When Heusler ScPd2Sn (Fm-3m) (+2% uniaxial strain along [001]) is calculated with DFT (LDA), the density of electronic states g(E) within roughly 0.2 eV on either side of the Fermi level is 0.501 states/eV per atom and the average electron speed at the Fermi level is 4.824 10⁵ m/s.

We ran hybrid DFT (HSE06) on LaCN2Cl (P21/m) and found that its calculated direct gap E_g,dir is 5.075 eV.

We ran DFT (r2SCAN) on cubic Cs2LiSbBr6 (Fm-3m) and found that its calculated E_g is 2.65 eV.

When trigonal LuAl2Si2 (P-3m1) (-0.8% biaxial strain parallel to (0001)) is calculated with hybrid DFT (HSE06) (remark: without LO-TO splitting), the ω_max(Γ) is 400 cm-1.

We ran DFT-PBEsol on orthorhombic In3GaAl2P6 (Pmm2) and found that its mean long-wavelength refractive index is 3.168.

When trigonal Al3BN2As2 (P3m1) is calculated with DFT-PBEsol (remark: without LO-TO splitting), the ω_max(Γ) is 863 cm-1.

We ran hybrid DFT (HSE06) on Nb6WPt (I4/mmm) and found that its single-crystal elastic constant C33 is 319.5 GPa, its single-crystal elastic constant C44 is 81.22 GPa, its polycrystalline Poisson's ratio ν (Hill average) is 0.337, its v_L (polycrystal) is 5.345 km s⁻¹, its transverse elastic wave velocity in the polycrystal is 2.651 km s⁻¹ and its Debye characteristic temperature from elastic data is 343.5 K.

We ran DFT-PBEsol on KNaMg2Si4O10F2 (C2/m) (-3% uniaxial strain along [100]) (remark: without LO-TO splitting) and found that its ω_max(Γ) is 1125 cm-1.